[HSE06+BSE] Ba2LaTaO6 [R-3] (remark: doubtful): binding energy of the lowest zero-momentum exciton = 0.843 eV, energy of the lowest optically active exciton = 4.677 eV, n_BSE(589 nm) = 2.129